compound, symmetry, system, theory, remark, result
α-quartz SiO2, P3221, "Mg on Si's site next to N on O's site, charge +2, C1 symmetry, local vibrational mode: the only one, mainly a stretch of O-N", r²SCAN, may lie within the host's longitudinal optical band, proportion of the vibrational mode's kinetic energy localised on the nitrogen of the defect 0.45; mode kinetic energy fraction on O at 1.28 Å from the defect's N 0.39; mode kinetic energy fraction on O at 1.60 Å from the defect's N 0.02; angle of the mode eigenvector to the crystallographic c axis at the defect's nitrogen atom 8 degrees
beta-Si3N4, P63/m, "C on Si's site next to P on Si's site, charge -1, C1 symmetry, local vibrational mode: the 3rd highest of 5, in a phonon gap", r²SCAN, -, mode kinetic energy fraction on N at 1.68 Å from the defect's P 0.18; mode kinetic energy fraction on N at 1.70 Å from the defect's P 0.17; proportion of the vibrational mode's kinetic energy localised on the phosphorus of the defect 0.09; mode kinetic energy fraction on N at 1.69 Å from the defect's P 0.04; mode kinetic energy fraction on N at 1.54 Å from the defect's P 0.02; kinetic energy fraction of the mode localized on a Si atom near the defect 0.02
2H-WS2, P63/mmc, "Cl on S's site next to N on S's site, 2H polytype, at the measured lattice, charge 0, C3v symmetry, local vibrational mode: the 3rd highest of 3, mostly of atoms other than the defect's N, in a phonon gap", r²SCAN, -, fraction of the mode's kinetic energy on a W atom 2.00 Å from the defect's N atom (largest fraction among 3 such atoms) 0.27; 2nd largest fractional contribution to the mode kinetic energy among the 3 W neighbours 2.00 Å away from the N of the defect 0.27; fraction of the mode's kinetic energy on a W atom 2.00 Å from the defect's N atom (3rd largest fraction among 3 such atoms) 0.24; proportion of the vibrational mode's kinetic energy localised on the nitrogen of the defect 0.02
cubic Y2O3, Ia-3, "Ge on Y's site next to N on O's site, charge +4, C1 symmetry, local vibrational mode: the highest of 4 found about its light atoms", r²SCAN, -, proportion of the vibrational mode's kinetic energy localised on the nitrogen of the defect 0.64; mode kinetic energy fraction on O at 1.45 Å from the defect's N 0.20; mode kinetic energy fraction on O at 1.48 Å from the defect's N 0.13; angle of the mode eigenvector to a ⟨110⟩ axis at the defect's nitrogen atom 9 degrees
monoclinic hafnium dioxide, -, "N-N pair (N_O–N_O), charge +3, at a 3-fold site of O, C1 symmetry, local vibrational mode: the only one, mainly a stretch of N-N", r²SCAN, -, KE(N)/KE(mode) for one of the defect's two N atoms 0.50; fraction of the mode's kinetic energy on the other of the two defect N atoms 0.50
corundum (aluminium oxide), -, "O-C pair (O_i–C_Al), charge -3, C1 symmetry, local vibrational mode: the 2nd highest of 3, mainly a stretch of O-C", r²SCAN, -, proportion of the vibrational mode's kinetic energy localised on the carbon of the defect 0.63; mode kinetic energy fraction on O at 1.27 Å from the defect's C 0.32; proportion of the vibrational mode's kinetic energy localised on the oxygen of the defect 0.02; angle of the mode eigenvector to the crystallographic c axis at the defect's carbon atom 18 degrees
ZnO (zinc(II) oxide), -, "N atom occupying an O lattice site, charge -1, C3v symmetry, local vibrational mode: the 3rd highest of 3, mostly of atoms other than the defect's N, in a phonon gap", r²SCAN, -, fraction of the mode's kinetic energy on a Zn atom 1.91 Å from the defect's N atom (largest fraction among 3 such atoms) 0.19; 2nd largest fractional contribution to the mode kinetic energy among the 3 Zn neighbours 1.91 Å away from the N of the defect 0.18; fraction of the mode's kinetic energy on a Zn atom 1.91 Å from the defect's N atom (3rd largest fraction among 3 such atoms) 0.18; fractional contribution to the mode kinetic energy from a Zn neighbour 1.92 Å away from the N of the defect 0.17
Si (silicon), -, "interstitial N, charge 0, Cs symmetry, local vibrational mode: the 4th highest of 4, mostly of atoms other than the defect's N", r²SCAN, -, fractional contribution to the mode kinetic energy from a Si neighbour 1.76 Å away from the N of the defect 0.17; fractional contribution to the mode kinetic energy from a Si neighbour 1.78 Å away from the N of the defect 0.12; fractional contribution to the mode kinetic energy from a Si neighbour 1.73 Å away from the N of the defect 0.05
4H-silicon carbide, -, "F atom occupying a C lattice site, 4H polytype, charge 0, Cs symmetry, local vibrational mode: the only one, mainly a stretch of Si-F, in a phonon gap", r²SCAN, -, proportion of the vibrational mode's kinetic energy localised on the fluorine of the defect 0.38; fractional contribution to the mode kinetic energy from a Si neighbour 1.65 Å away from the F of the defect 0.36; kinetic energy fraction of the mode localized on a C atom near the defect 0.06; angle of the mode eigenvector to the crystallographic c axis at the defect's fluorine atom 13 degrees
HfZrO4 (HZO), #7, "H-Ti pair (H_i–Ti_Hf), polar orthorhombic phase, Hf and Zr in alternate (001) planes, charge +1, C1 symmetry, local vibrational mode: the 2nd highest of 2, a bend or wag of H across its bond to O", r²SCAN, -, proportion of the vibrational mode's kinetic energy localised on the hydrogen of the defect 0.91; mode kinetic energy fraction on O at 0.97 Å from the defect's H 0.04
InP (indium(III) phosphide), -, "Si-P pair (Si_In–P_In), charge +1, Cs symmetry, local vibrational mode: the 6th highest of 10 found about its light atoms, in a phonon gap", r²SCAN, "the defect has a further local mode, which wasn't calculated; further local modes may be missing", fractional contribution to the mode kinetic energy from a P neighbour 2.21 Å away from the Si of the defect 0.22; proportion of the vibrational mode's kinetic energy localised on the silicon of the defect 0.15; proportion of the vibrational mode's kinetic energy localised on the phosphorus of the defect 0.14; fraction of the mode's kinetic energy on a nearby In atom (larger contribution of 2 such atoms) 0.09; fraction of the mode's kinetic energy on a nearby In atom (smaller contribution of 2 such atoms) 0.07; fractional contribution to the mode kinetic energy from a P neighbour 2.34 Å away from the Si of the defect 0.05
AlN (aluminum nitride), -, "interstitial C, charge -2, Cs symmetry, local vibrational mode: the highest of 2", r²SCAN, -, proportion of the vibrational mode's kinetic energy localised on the carbon of the defect 0.58; mode kinetic energy fraction on N at 1.53 Å from the defect's C 0.31; mode kinetic energy fraction on Al at 1.80 Å from the defect's C 0.06; angle of the mode eigenvector to the crystallographic c axis at the defect's carbon atom 63 degrees
monoclinic gallia, -, "H-Al pair (H_i–Al_Ga), charge +1, at a 6-fold site of Ga, Cs symmetry, local vibrational mode: the highest of 2, mainly a stretch of O-H", r²SCAN, -, proportion of the vibrational mode's kinetic energy localised on the hydrogen of the defect 0.94; mode kinetic energy fraction on O at 0.97 Å from the defect's H 0.06
bixbyite In2O3, Ia-3, "N on O's site next to a vacancy of In, charge +4, C1 symmetry, local vibrational mode: the 4th highest of 6 found about its light atoms", r²SCAN, further local modes may be missing, proportion of the vibrational mode's kinetic energy localised on the nitrogen of the defect 0.74; mode kinetic energy fraction on O at 1.23 Å from the defect's N 0.09; mode kinetic energy fraction on O at 1.30 Å from the defect's N 0.09; mode kinetic energy fraction on O at 1.24 Å from the defect's N 0.08; angle of the mode eigenvector to a ⟨100⟩ axis at the defect's nitrogen atom 22 degrees
CuAu-I ordered As2GaIn, -, "H-vacancy pair (H_i–V_As), In and Ga in alternate (001) planes (the real alloy is mostly random), charge 0, Cs symmetry, local vibrational mode: the 3rd highest of 3, a bend or wag of H across its bond to Ga", r²SCAN, the structure may be metastable in r2SCAN, proportion of the vibrational mode's kinetic energy localised on the hydrogen of the defect 0.96; angle of the mode eigenvector to the crystallographic c axis at the defect's hydrogen atom 34 degrees
GaP (gallium(III) phosphide), -, "interstitial H, charge -1, C3v symmetry, local vibrational mode: the 2nd highest of 2, a bend or wag of H across its bond to Ga, 2-fold degenerate", r²SCAN, -, proportion of the vibrational mode's kinetic energy localised on the hydrogen of the defect 0.97
InGaZnO4, P2/m, "N on O's site next to N on O's site, Ga and Zn ordered in rows, charge -1, C1 symmetry, local vibrational mode: the 2nd highest of 2", r²SCAN, may lie within the host's longitudinal optical band, fraction of the mode's kinetic energy on the defect N atom that is closer to its nearest Ga 0.25; fraction of the mode's kinetic energy on a nearby O atom (larger contribution of 2 such atoms) 0.24; mode kinetic energy fraction on the defect N with the longer nearest-neighbor N–Ga distance 0.09; fraction of the mode's kinetic energy on a nearby O atom (smaller contribution of 2 such atoms) 0.07
rhombohedral perovskite lanthanum aluminum oxide, -, "H-vacancy pair (H_i–V_O), charge +1, C2 symmetry, local vibrational mode: the 3rd highest of 3", r²SCAN, the H fills the vacancy, proportion of the vibrational mode's kinetic energy localised on the hydrogen of the defect 0.94; angle of the mode eigenvector to the crystallographic c axis at the defect's hydrogen atom 38 degrees
GaN (gallium(III) nitride), -, "N-Si pair (N_i–Si_Ga), charge 0, Cs symmetry, local vibrational mode: the 4th highest of 11, mainly a stretch of N-Si", r²SCAN, -, mode kinetic energy fraction on N at 1.77 Å from the defect's Si 0.67; proportion of the vibrational mode's kinetic energy localised on the silicon of the defect 0.20
MgO (magnesia), -, "Na-B pair (Na_Mg–B_Mg), charge 0, Cs symmetry, local vibrational mode: the highest of 4", r²SCAN, -, proportion of the vibrational mode's kinetic energy localised on the boron of the defect 0.75; KE(O)/KE(mode) for O at 1.40 Å from defect B (higher ratio of 2 such atoms) 0.11; mode kinetic energy fraction on O at 1.40 Å from the defect B atom (lower value of 2 such neighbors) 0.11; angle of the mode eigenvector to a ⟨110⟩ axis at the defect's boron atom 0 degrees
Ge (germanium), -, "Si-N pair (Si_Ge–N_Ge), at the measured lattice, charge +1, C3v symmetry, local vibrational mode: the highest of 4, shared by the defect's N and Si", r²SCAN, -, proportion of the vibrational mode's kinetic energy localised on the nitrogen of the defect 0.75; proportion of the vibrational mode's kinetic energy localised on the silicon of the defect 0.23; angle of the mode eigenvector to a ⟨111⟩ axis at the defect's nitrogen atom 0 degrees